Ni4PdTi [F-43m] (uniaxial [001] strain of +1.2%) was studied in PET-OMat-S (machine-learned potential), where its energy relative to the unstrained cell equals 1.167 meV/atom and its uniaxial stress, positive in tension equals 2.522 GPa.
delafossite AlAgO2 [R-3m] (uniaxial [1-100] strain of -1.6%) was studied in GGA-PBEsol, where its energy relative to the unstrained cell equals 2.502 meV/atom and its uniaxial stress, positive in tension equals -4.470 GPa.
In2Ga4Te5Se [Cm] (-3% biaxial strain in the (010) plane) was studied in PET-MAD-S 1.6+D3(BJ) (machine-learned potential), where its energy relative to the unstrained cell equals 10.13 meV/atom and its mean in-plane stress, positive in tension equals -1.840 GPa.
In4N3P [Cm] (under biaxial strain of +1.6% in the (001) plane) was studied in N12, where its energy relative to the unstrained cell equals 4.634 meV/atom and its mean in-plane stress, positive in tension equals 2.773 GPa.
Al3Fe5 [Cmmm] (uniaxial [001] strain of +0.75%) was studied in PET-OMat-S (machine-learned potential), where its energy relative to the unstrained cell equals 0.410 meV/atom and its uniaxial stress, positive in tension equals 1.575 GPa.
Within HSE12s, cubic SnNb3 ((110) in-plane biaxial strain of -3%, no out-of-plane cell relaxation) is found to have an energy relative to the unstrained cell of 35.32 meV/atom and a mean in-plane stress, positive in tension of -13.02 GPa.
wolframite-type MgWO4 [P2/c] (+0.5% biaxial strain in the (001) plane) was studied in GGA-PBEsol, where its energy relative to the unstrained cell equals 0.316 meV/atom and its mean in-plane stress, positive in tension equals 1.246 GPa.
Within MACE-MPA-0 (machine-learned potential), SrB2PbO6 [R-3] (under biaxial strain of +1.5% in the (0001) plane) is found to have an energy relative to the unstrained cell of 3.457 meV/atom and a mean in-plane stress, positive in tension of 2.791 GPa.